formula	space group	system	functional	remark	result
InSSbTe<sub>2</sub>	R3m, no. 160	-	SevenNet-0+D3(BJ) (machine-learned potential)	-	modulus of rigidity (Hill average) 7.49 GPa; polycrystalline Young's modulus (Hill) 21.22 GPa; stiffness matrix element C11 59.64 GPa; stiffness matrix element C12 39.81 GPa; stiffness matrix element C13 32.31 GPa; stiffness matrix element C33 55.09 GPa
Co<sub>7</sub>Mo<sub>6</sub>	R-3m, no. 166	+1.6% (0001) biaxial strain, out-of-plane dimension fixed	WC	-	magnetization M 0.15 μB/atom
ordered Ga<sub>0.4</sub>Al<sub>0.6</sub>As	I-4m2, no. 119	(001)-plane biaxial strain: -0.8%	GGA-PBE	-	theoretical energy band gap 1.03 eV
2H-MoTe<sub>2</sub>	P6<sub>3</sub>/mmc, no. 194	uniaxial strain ∥ [11-20]: -2%	rev-vdW-DF2	-	lowest Γ-point phonon frequency excluding acoustic modes (imaginary reported as negative) 24.12 cm-1
Ga5AlAs6	R3	+2.4% biaxial strain in the (0001) plane	HSE	-	theoretical E<sub>g</sub> (direct) 0.837 eV
InSc3O6	Pm	at 4 GPa	rev-vdW-DF2	-	conduction-band effective mass 0.54 m0
Hf2TiC3	P-3m1	-0.75% biaxial strain in the (0001) plane	GGA-PBE	-	cell length a 3.201 Å; lattice constant c 7.896 Å; ρ 10.45 g/cm³; average nearest-neighbor distance 2.257 Å; smallest first-neighbour distance of titanium 2.219 Å; longest center-to-vertex distance in the Ti coordination polyhedron 2.219 Å
Si<sub>5</sub>Sn	P3m1, no. 156	+2.4% (0001) biaxial strain, out-of-plane dimension fixed	GGA-PBEsol	-	energy difference ΔE with respect to the unstrained lattice 14.90 meV per atom; avg. in-plane stress (+ = tension) 4.276 GPa
ordered WSe<sub>1.5</sub>Te<sub>0.5</sub>	P2<sub>1</sub>/m, no. 11	-	optB88-vdW	-	hole effective mass m<sub>h</sub>* harmonically averaged over directions 0.934 m0
ordered Mg<sub>0.25</sub>Cd<sub>0.25</sub>Zn<sub>0.5</sub>Se	P3m1, no. 156	-	SevenNet-l3i5 (machine-learned potential)	-	K<sub>0</sub> 48 GPa
cubic perovskite O<sub>3</sub>PbTi	-	-	GGA-PBE	doubtful	conduction-band effective mass 0.70 m0
ordered Mo<sub>0.5</sub>W<sub>0.5</sub>S<sub>2</sub>	-	2D form	DFT-LDA	-	average nearest-neighbor distance 2.382 Å; geometric thickness (center to center of the outermost atoms) 3.117 Å; cell length a 3.122 Å; cell parameter along the b axis 5.408 Å; S-site bond length averaged over the 3 nearest neighbours 2.383 Å
Ge<sub>2</sub>PbSi	R3m, no. 160	ε = +2.4% along [0001], all other strain components zero	WC	-	theoretical energy band gap 0.00 eV
CCa<sub>4</sub>Cl<sub>4</sub>	I4/mmm, no. 139	-	r²SCAN	-	ρ 2.650 g/cm³; average nearest-neighbor distance 2.726 Å; cell length a 5.269 Å; lattice constant c 14.18 Å; average Ca-site bond length (first coordination sphere) 2.589 Å
FeLi<sub>2</sub>MnO<sub>4</sub>	P2, no. 3	(001)-plane biaxial strain: -0.5%	PET-OMat-S (machine-learned potential)	-	energy difference ΔE with respect to the unstrained lattice 0.294 meV per atom; avg. in-plane stress (+ = tension) -0.997 GPa
MgCd3Se4	Amm2	-3% uniaxial strain along [100]	MACE-MPA-0+D3(BJ) (machine-learned potential)	-	atomic volume 27.9 Å3/atom